First-principles data

Crystal, Space group, System, Theory, Remark, Result
SrCaAu3Ag, "C2, No. 5", -, r²SCAN, -, formation energy -0.66 eV/atom
HfTiSi, "P31m, No. 157", "point defect V(Hf) (q = 0), 27-atom cell, from the pure elements", AM05, doubtful: it includes the strain energy of another functional's geometry, formation energy 4.80 eV
Li2TlAsI6, -, "(11-20) film, about 11 Å thick (on the ordered crystal's own axes)", HSE, -, ionization energy 6.49 eV
KAg2VO4 (100) surface, "I-42m, No. 121", 14.5 Å film, r2SCAN+D3(BJ)-ATM, -, ionization energy 5.39 eV
ZrSnS3Te, "P3m1, No. 156", "point defect V(S) (q = 0) (site 2 of 3), 24-atom cell", rVV10, -, electronic density of states near the Fermi level (within about 0.4 eV) 0.228 states/eV per atom
HfCuSn, "P63mc, No. 186", "point defect Ti(Hf), 1 in 12", HSE, -, electronic density of states near the Fermi level (within about 0.4 eV) 0.286 states/eV per atom
Hf2Co5B4, Fmmm, -, GGA-PBEsol, -, electronic density of states near the Fermi level (within about 0.4 eV) 0.549 states/eV per atom
Hf4TiN4, I4/m, "(001) surface, 9.0 Å film", TM, -, work function φ 2.94 eV
RhCo2NiAl4 (10-10) surface, "R-3m, No. 166", 5.9 Å film, GGA-PBEsol, -, net magnetic moment μ 0.00 μ_B/atom
Cu3TaNbO8, "P1, No. 1", -, HSE, not the ground state, Voigt–Reuss–Hill shear modulus 58.15 GPa; Young's modulus (Voigt–Reuss–Hill average) 149.7 GPa; highest spin moment of any atom 0.763 Bohr magnetons; mixing energy relative to Cu3Nb2O8 and Cu3Ta2O8 in the P-1 structure 0.405 meV/atom; Poisson's ratio (Voigt–Reuss–Hill average) 0.287; longitudinal acoustic velocity (polycrystalline average) 5.471 km s⁻¹
Sn2AsTe, "P-3m1, No. 164", "point defect V(Sn) (q = 0) (next to 6 Te), 36-atom cell, from the pure elements", MACE-MPA-0 (machine-learned potential), -, formation energy 0.57 eV
Ga3SeS2, Cm, "sheet, 2 layers", r2SCAN+D3(BJ), -, electron band mass 0.20 mₑ
Cd4ZnSe2Te3 (010) surface, "Imm2, No. 44", 8.8 Å film, HSE, -, theoretical Eg^dir 2.059 eV
Al4GeSiO10, Amm2, -, HSE12, -, theoretical maximum bandgap in the neighbourhood of the Fermi energy 7.175 eV; theoretical E_gap (HOMO-LUMO) 7.175 eV
Ca3SbBr3, "Pm-3m, No. 221", "point defect Sn(Sb), 1 in 4", DFT-LDA, doubtful: it includes the strain energy of another functional's geometry, substitution energy E_sub 2.16 eV
KLi2F3 (100) surface, "I4/mmm, No. 139", 5.6 Å film, N12-SX, -, ionization energy 8.47 eV